DFT results

According to HSE06, As substituting for the Si atom at a dangling-bond site (three O back bonds) near the interface between SiO2 and the polar faces of 4H-SiC (4.6 Å into the amorphous SiO2 from interface 1, the Si face (0001) of 4H-SiC against SiO2) (remark: one site in one model; one charge is only metastable; this method missed its lab check) has a transition level above valence band of 4H-SiC (0/-1) of 4.19 eV.